At the r2SCAN+rVV10 level, antiperovskite PbLa₃C shows a magnetic moment of 0.00 μ_B/atom.